Computed values

We ran GW (G0W0@r2SCAN) on spinel Mg2GeO4 and found that its calculated band gap is 6.53 eV. In experiments on Mg2GeO4 (spinel, Fd-3m), the optical gap is 5.1 eV (film, spectroscopic ellipsometry).
We ran DD-r2SCANH with spin-orbit coupling on S2 Te1 (C2, no. 5) and found that its calculated band gap is 1.82 eV.
When ZrCu2Al3 (P6/mmm) is calculated with r²SCAN, the calculated band gap is 0.00 eV.
When CsBiTa2O7 (Amm2) is calculated with HSE, the calculated band gap is 4.56 eV.
When As1 Li3 (P63/mmc, no. 194) is calculated with GW (G0W0@r2SCAN), the calculated band gap is 1.77 eV.
We ran r2SCAN+rVV10 on ordered B2Se1.5S1.5 (P63/m, no. 176) and found that its calculated band gap is 2.00 eV.
When Na2Hg3S4 (P-1) is calculated with HSE, the calculated band gap is 2.89 eV.
We ran HSE on rutile-type FeF2 and found that its calculated band gap is 3.59 eV.
When H2 Li2 Pt1 (Immm, no. 71) is calculated with r²SCAN, the calculated band gap is 0.00 eV.
When Na1 P1 Zn1 (P4/nmm, no. 129) is calculated with HSE, the calculated band gap is 1.73 eV.
When Ir1 Te1 Y1 (F-43m, no. 216) is calculated with HSE, the calculated band gap is 0.00 eV.
When Li1 Te1 Tl1 (P4/nmm, no. 129) is calculated with HSE, the calculated band gap is 1.33 eV.